First-principles data

r²SCAN+rVV10 predicts that the reaction B-C + HF → B-F + H-C of one molecule with one B-C bond in amorphous SiBCN with 8% H (modelled as Si28B24N54C8H10) (at one 1.55 Å bond picked for a low transition state, with the attacked B bonded to 2 N and 1 C, and the leaving C to 3 B and 1 Si at angles of 93°, 99° and 105° to the bond, in the product) (remark: the glass is a bond-switching model) has an interatomic distance from the attacked B center to the leaving-group C of 2.45 Å, a distance between the attacked B and the F of the molecule of 1.37 Å, a distance d(F–H) between the molecule's F and the H being transferred of 3.85 Å and a distance between the leaving C and the transferred H of 1.12 Å.